First-principles data

ordered CdSe0.25S0.75 in Pmn21; r²SCAN; shear modulus: 16 GPa; Young's modulus: 45 GPa
HfO2(100) (Pca21) grown on ZrGeO4(001) (I41/a); r2SCAN+rVV10; work of separation: 3.17 J/m²; shortest distance across: 2.14 Å; interface dipole: 0.447 eV
Ga0.8125In0.1875As/In0.125Al0.8125Ga0.0625As0.8125P0.1875 heterojunction on a (001) Al0.6875Ga0.3125As substrate; HSE06 with spin–orbit coupling; electron barrier from the first layer into the second: 0.353 eV; hole barrier from the first layer into the second: 0.570 eV; calculated first layer's gap: 1.03 eV; calculated second layer's gap: 1.95 eV
ZrGeO4(112) (I41/a) on top of InSe(0001) (P63/mmc), coincidence cell 2; r2SCAN+rVV10 with HSE06 band edges; valence offset (film less substrate): -3.05 eV; conduction offset (film less substrate): 1.65 eV
In(101) deposited on MoN-ended MoN(11−20) (δ-MoN type); r2SCAN+rVV10; work of separation: 2.09 J/m²; work of adhesion (at most twice the metal's surface energy): 1.03 J/m²; contact angle: 0 degrees; spacing: 2.21 Å
AuTa/HfO2 interface; r2SCAN with HSE06 band edges (remark: a learned potential made the glass; doubtful); hole barrier: 3.76 eV
β-Ga1.75In0.25O3/β-AlGaO3 heterojunction on a (010) β-Al0.25Ga1.75O3 substrate; a dielectric-dependent hybrid with spin–orbit coupling (remark: this method failed a lab check: barrier for holes); hole barrier from the first layer into the second: -0.0290 eV
V3Si(110) (Pm-3n) on SrTiO3(110) (Pm-3m); r2SCAN+rVV10 with HSE06 band edges (remark: this method failed a lab check: a barrier's change between two metals on one substrate); electron barrier: 0.0819 eV; hole barrier: 3.25 eV
F-43m AlP(110) on I-42d CuInS2(110), fit 2; r2SCAN+rVV10; work of separation: 0.803 J/m²; shortest distance across: 2.17 Å; interface dipole: 0.0130 eV
P63/mmc VP(10-10) on Pm-3m YMg(100); r2SCAN+rVV10; work of separation: 2.68 J/m²; shortest distance across: 2.63 Å; contact potential: 1.92 eV
MoC(10-10) (P-6m2) grown on TaRuSb(110) (F-43m); r2SCAN+rVV10 (remark: this method failed a lab check: work of separation); work of separation: 4.04 J/m²
F-43m AlSb(110) on C2/m AlNbO4(110); r2SCAN+rVV10 with HSE06 band edges; valence offset (film less substrate): 4.17 eV; conduction offset (film less substrate): 0.611 eV